Computed values

When Ba2SmInTe5 (Cmc2_1, orthorhombic) is calculated with r2SCAN+rVV10 (remark: 4f levels left out), the energy above hull is 0.0 meV/atom, the density is 5.94 g/cm³ and the formation energy with spin-orbit coupling is -1.565 eV/atom.
When Pt6Cu5Si (Cmmm, orthorhombic) is calculated with r2SCAN meta-GGA, the volume is 13.4 Å³ per atom.
When akermanite Ca2MgSi2O7 is calculated with r2SCAN meta-GGA, the mean Bader charge (Ca) is 1.66 e, the mean Bader charge (Mg) is 1.75 e, the mean Bader charge (Si) is 3.30 e and the mean Bader charge (O) is -1.67 e.
We ran r2SCAN+rVV10 on Ag2ThCl6 (Pnnm, orthorhombic) and found that its band centre from the valence band top (filled shells, Cl 3p) is -2.79 eV.
We ran HSE06 hybrid DFT on RbLaTe2O8 (C2/c) and found that its computed band gap is 4.02 eV.
We ran r2SCAN meta-GGA on Pd7InGe2 (I4/mmm) and found that its mean interband ε2 from 800 to 2500 nm is 37.
We ran r2SCAN+rVV10 shifted to the HSE06 gap on Sb2Se2S (R3m, rhombohedral) and found that its refractive index at long wavelengths is 4.62, its electronic permittivity is 21.4, its refractive index at 589 nm is 5.72, its birefringence at long wavelengths is 0.340, its birefringence at 589 nm is 1.129 and its onset of direct absorption at 1 per μm is 0.92 eV.
When AuCr4S8 (F-43m, cubic) is calculated with r2SCAN with spin–orbit coupling, the orbital moments (spins along a, Au) is 0.062 μB and the orbital moments (spins along a, Cr) is -0.021 μB.